{"formula": "Sc4AsTe3", "sg": "I4/mmm", "case": "(100) surface, 14.2 Å film", "xc": "PBEsol", "electron work function [eV]": 3.4}